{"formula": "bixbyite In2O3", "sg": "Ia-3", "case": "vacancy of In, charge -2, spin 1/2, on the In site with 6 O at a mean 2.19 Å, about C1 symmetry, nucleus: O with 3 In at 2.09 to 2.15 Å, 3.04 Å from the atom with the most spin", "xc": "PBEsol on HSE06 geometries", "remark": "this charge is never the stable one", "¹⁷O hyperfine coupling (Axx + Ayy + Azz)/3 [MHz]": -12.3, "electron–nuclear dipolar coupling constant T for ¹⁷O (A∥ = A_iso + 2T) [MHz]": -21.7, "¹⁷O NQCC [MHz]": 1.11, "net spin within the atom's Voronoi cell [electrons]": 0.147}